Within r2SCAN on r2SCAN+rVV10 geometries, one CO2 molecule in a-SiO2 (in the ring of 9 Si and 9 O forming one cell's limiting constriction, whose centre lies 2.2 Å from the nearest atom of the undistorted network, shortest contact 2.49 Å for C···O) (remark: not checked against measurements; a learned potential made the glass) is found to have a permeation barrier (highest point on the lowest-barrier path through the glass, relative to the free gas) of 0.83 eV and a migration energy Em (deepest site to the peak of the lowest-barrier path across the glass) of 1.01 eV.

Within rev-vdW-DF2 on r2SCAN+rVV10 geometries, one HCl molecule in amorphous organosilicate dielectric (SiCOH) averaging 0.67 methyl groups per silicon atom (simulated as Si27C18O45H54) (closest guest–host pair H···O at 1.99 Å, in one cell's bottleneck centred 1.39 Å from the nearest atom of the glass without the guest) (remark: not checked against measurements; the glass is a bond-switching model) is found to have a permeation barrier (highest point on the lowest-barrier path through the glass, relative to the free gas) of 0.56 eV and a migration energy Em (deepest site to the peak of the lowest-barrier path across the glass) of 0.91 eV.